r²SCAN+rVV10 predicts that the etch step (*Ge)2(*GeH)SiH + HCl(g) → (*Ge)2SiHCl + *GeH2 (HCl breaking the Si-Ge dimer bond) on Si0.5Ge0.5(100)-(2×1), with one H on each dimer atom (at a site where one Si atom starts bonded to H at 1.49, Ge at 2.38, Ge at 2.39, Ge at 2.44 Å, 1.22 nm² cell) (remark: this method missed its lab check on barriers; one random arrangement of the alloy) has a barrier height measured from the adsorbed state of 1.32 eV, a relative energy of the transition state, with the separated reactants as zero of 1.17 eV, a reverse barrier of 2.03 eV and an effective activation energy Ea,eff (largest uphill climb from any state to a later one) of 1.32 eV.
DFT-r2SCAN predicts that a threefold-coordinated Si atom (O_3≡Si•) near the interface of SiO2 on polar 4H-SiC faces (4.6 Å into the amorphous SiO2 from interface 1, the Si face, (0001), of 4H-SiC against SiO2) (remark: one site in one model; the same calculation in HSE06 missed its lab check) has a thermodynamic transition level ε(+1/0) relative to the 4H-SiC valence band maximum of 1.50 eV.
PBEsol ΔSCF on r²SCAN+rVV10 geometries gives a Si atom (in ISi; bonded to I, and to 2 Ru of the surface) of reacted SiI4 (split into ISi (on Ru) and 3 × I (on Ru)) on clean RuAl(110) (coverage 1.00 per nm²) (remark: not checked against measurements; other products may be lower) a ΔBE(Si 2p3/2) vs. Si bonded to 4 I in gas-phase SiI4, after adding the work function Φ of the adsorbate-free surface of -4.17 eV.
r²SCAN ΔSCF on r²SCAN+rVV10 geometries predicts that a C atom (bonded to H, 2 C and Zr; one of 5 alike) of intact adsorbed ZrCp(NMe2)3 on OH-terminated amorphous HfO2 (6.7 OH nm⁻²) (coverage 0.84 per nm²) (remark: not checked against measurements; one small patch, and a learned potential made the glass; a bond of the surface opens) has a core-level C 1s binding-energy shift (relative to C bonded to H, 2 C and Zr in gaseous ZrCp(NMe2)3) of -0.54 eV, an initial-state part of the C 1s shift (relative to C bonded to H, 2 C and Zr in gaseous ZrCp(NMe2)3) of 0.22 eV and a final-state (screening) part of the C 1s shift (relative to C bonded to H, 2 C and Zr in gaseous ZrCp(NMe2)3) of -0.76 eV.
DFT-r2SCAN predicts that one In atom inserted into a silicon-rich a-SiN:H network containing 13% hydrogen (charge +3, mean over cells' lowest sites) (remark: the glass is a bond-switching model) has a total magnetic moment of 0 Bohr magnetons.
DFT-r2SCAN gives Td-WTe2 (r2SCAN structure, axes a < b < c) (remark: without dispersion, so weakly bound layers or chains may lie too far apart; its Fermi surface is small, so slight doping could change this greatly) a Sharvin conductance per unit area through the (111) plane of 0.0392 ×10¹⁵ S/m².
r²SCAN+rVV10//rev-vdW-DF2 predicts that TiHCl3/Al3Ti(110) (Al-terminated) (remark: the same calculation in rev-vdW-DF2 missed its lab check) has an E_form (ref. Ti(s), HCl(g), H2(g)) of -6.21 eV.
transition-state theory on optB88-vdW//r²SCAN+rVV10 predicts that the reaction MoO2Cl2 → MoO2Cl* + Cl* at a full inhibitor layer of pyridine (bound by pyridine → pyridine*; 2.5 per nm²), less one molecule per cell, on Ru (0001), bare (1.57 nm² cell, gas at 10 Pa) (remark: not checked against measurements; an upper limit; with estimated vibrations) has a log10 of the reaction probability at 400 °C of 0.0.